Simulation summary

| Crystal | Case | Functional | Shortest S-Cu bond length between adsorbate and surface [angstrom] |
|---|---|---|---|
| BuSH adsorbed on bare Cu(111) | coverage 1.14 per nm², intact | rev-vdW-DF2 | 2.37 |